| Formula | System | Theory | Remark | Result |
|---|---|---|---|---|
| rutile TiO2/HfO2 (100) superlattice | 2 and 2 cation planes in turn, stress-free, space group Pc, the ideal rutile cell's axes, single domain at 0 K and fixed strain | PBEsol | the same calculation in r2SCAN+rVV10 missed its lab check; the cell is polar, so this may be a frozen ferroelectric's response; undoped rutile TiO2 comes out much too soft | out-of-plane dielectric constant between fields of ±1 MV/cm 37.8; induced polarization perpendicular to the layers at E = 1 MV/cm 3.26 μC/cm²; stored energy density at an out-of-plane field of 1 MV/cm 1.62 J/cm³ |
| Ruddlesden-Popper form of Ba3Zr2O7 | (001) film at -2% biaxial strain, space group Ccce, the ideal Ruddlesden-Popper cell's axes a ≤ b, single domain at 0 K and fixed strain | r²SCAN+rVV10 with PBEsol's Born charges and ε∞ | not checked against measurements | effective out-of-plane k value over ±1 MV/cm 26.3; induced out-of-plane polarisation at a field of 1 MV/cm 2.24 μC/cm²; electrostatic energy density stored at 1 MV/cm along the film normal 1.12 J/cm³ |
| (In, Ta) co-doped SrTiO3 perovskite (1 In and 1 Ta on Ti sites per 4 f.u.) | stress-free P1 cell, most stable ordering found, pseudocubic frame with a ≤ b ≤ c, single-domain state at 0 K, strain held fixed | PBEsol | the same calculation in r2SCAN+rVV10 missed its lab check; the cell is polar, so this may be a frozen ferroelectric's response; omits the quantum motion that keeps real SrTiO3 non-polar | dielectric constant along c between fields of ±1 MV/cm 76.4; induced polarization at 1 MV/cm in the stiffer direction along the c axis 6.07 μC/cm²; electrostatic energy density stored under a c-axis field of 1 MV/cm in the stiffer sense 2.87 J/cm³; change in c-axis polarization on applying 1 MV/cm along c with the softer polarity 7.27 μC/cm²; dielectric energy storage density at 1 MV/cm along the more polarizable of the +c and −c directions 3.57 J/cm³ |
| Be-doped rock-salt MgO (4 Be replacing Mg in 16 formula units) | one quasi-random cell, (111) film clamped to the lattice of NbN, space group P1, pseudocubic axes a ≤ b ≤ c, single domain at 0 K and fixed strain | PBEsol | not checked against measurements; the rock-salt cell is probably only metastable; the rock-salt cell is far from its ideal form; for one orientation of the dopants; r2SCAN+rVV10 misses the rise in permittivity seen in real (Be,Mg)O films | effective out-of-plane k value over ±1 MV/cm 13.8; P_ind normal to the film (E = 1 MV/cm, stiffer sense) 1.11 μC/cm²; capacitive energy density at 1 MV/cm (E ⊥ film plane, stiffer bias direction) 0.55 J/cm³ |
| perovskite SrTiO3 with 3 Ba for Sr in 4 formula units | lowest arrangement found, (001) film at -2% biaxial strain, space group P4mm, pseudocubic axes a ≤ b, single domain at 0 K and fixed strain | PBEsol | the same calculation in r2SCAN+rVV10 missed its lab check; for one orientation of the dopants; the cell is polar, so this may be a frozen ferroelectric's response; omits the quantum motion that keeps real SrTiO3 non-polar | effective out-of-plane k value over ±1 MV/cm 27.2; P_ind normal to the film (E = 1 MV/cm, stiffer sense) 2.25 μC/cm²; capacitive energy density at 1 MV/cm (E ⊥ film plane, stiffer bias direction) 1.10 J/cm³ |
| Sr-site-substituted SrTiO3 in the perovskite structure (4 Ba per 8 f.u.) | one quasi-random cell, (001) film clamped to the lattice of SrRuO3, space group P42mc, pseudocubic axes a ≤ b, single domain at 0 K and fixed strain | r²SCAN+rVV10 with PBEsol's Born charges and ε∞ | this method missed its lab check; for one orientation of the dopants; the cell is polar, so this may be a frozen ferroelectric's response; omits the quantum motion that keeps real SrTiO3 non-polar | effective out-of-plane k value over ±1 MV/cm 38.1; P_ind normal to the film (E = 1 MV/cm, stiffer sense) 3.03 μC/cm²; capacitive energy density at 1 MV/cm (E ⊥ film plane, stiffer bias direction) 1.44 J/cm³ |
| perovskite phase of LaScO3 | film with +2% equibiaxial strain in the (001) plane, P21/m symmetry, axes apc ≤ bpc, monodomain, cell fully clamped, 0 K | PBEsol | not checked against measurements | effective out-of-plane k value over ±1 MV/cm 29.7; induced out-of-plane polarisation at a field of 1 MV/cm 2.54 μC/cm²; electrostatic energy density stored at 1 MV/cm along the film normal 1.27 J/cm³ |
| TiO2 with a rutile-type crystal structure | (100) film clamped to the lattice of IrO2, space group Pnn2, the ideal rutile cell's axes, single domain at 0 K and fixed strain | r²SCAN+rVV10 with PBEsol's Born charges and ε∞ | this method missed its lab check; the cell is polar, so this may be a frozen ferroelectric's response; undoped rutile TiO2 comes out much too soft | effective out-of-plane k value over ±1 MV/cm 85.6; induced out-of-plane polarisation at a field of 1 MV/cm 7.49 μC/cm²; electrostatic energy density stored at 1 MV/cm along the film normal 3.73 J/cm³ |